Simulation summary

| Crystal | Space group | Case | experiment | Functional | Result |
|---|---|---|---|---|---|
| Rh4ScSi2 | No. 136 | - | - | DFT (PBEsol) | density ρ 8.30 g/cm^3; E_compound − E_competing phases 169 meV/atom; DOS at EF 0.50 per eV per atom |
| BiY3O6 | No. 2 | - | - | r2SCAN meta-GGA | electronic part of the relative permittivity at the r²SCAN level 4.15 |
| CoCu2SiO4 | No. 31 | - | - | r2SCAN+U | magnetic moment 0.0 μ_B/atom |
| alpha-manganese sulfide | - | - | density = 4 g/cm³, cohesive energy = 182.6 kcal/mol, or 3.959 eV per atom (NaCl type) | r2SCAN meta-GGA | density ρ 4.19 g/cm^3; E_compound − E_competing phases 45 meV/atom; E_coh per atom 4.17 eV atom⁻¹ |
| SnTi2O6 | No. 74 | - | - | r2SCAN+U | ΔEf -2.8 eV atom⁻¹ |
| ReW5Si12 | No. 10 | (31-1) facet | - | the study of adsorption in HSE06 (starting from r2SCAN's structures) | H adsorption energy (HSE06) -0.63 eV; Cl adsorption energy (HSE06) -1.36 eV; HSE06 adsorption energy of H relative to that of Cl 0.73 eV |
| Zn2Zr3Mg2 | No. 139 | - | - | r2SCAN meta-GGA | shear modulus of elasticity 38 GPa; Young's modulus 98 GPa |
| WTiC2 | No. 194 | (10-11) facet | - | r2SCAN meta-GGA | surface energy γ 3.0 J m-2 |
| Al3TaN4 | P63mc | - | - | r2SCAN meta-GGA | volume per atom 11 Å³/atom |
| TaCa6O8 | No. 225 | - | - | r2SCAN meta-GGA | volume per atom 14 Å³/atom |
| Al4In4Se3S5 | No. 9 | - | - | r2SCAN meta-GGA | ΔEf -0.9 eV atom⁻¹ |
| Hg4Mg3Si3S13 | No. 218 | - | - | r2SCAN+rVV10 | ΔEf -0.7 eV atom⁻¹ |
| c-hafnium(IV) nitride | - | - | - | r2SCAN meta-GGA | magnetic moment 0.0 μ_B/atom |
| cadmium selenide | No. 194 | - | CdSe (hexagonal, P63mc): band gap = 1.7 eV; CdSe (phase not stated): band gap = 1.7 eV (n-type electrode) | HSE06 hybrid DFT | calculated direct band gap 1.40 eV; calculated band gap including spin-orbit coupling 1.10 eV |
| CoPSe | Pbca | - | density = 6.39 g/cm³ (pararammelsbergite type, 298 K, X-ray density) | r2SCAN meta-GGA | density ρ 6.36 g/cm^3; E_compound − E_competing phases -48 meV/atom; E_coh per atom 4.02 eV atom⁻¹ |
| Bi2Ba5O2 | No. 62 | - | - | r2SCAN+rVV10 | B0 37 GPa |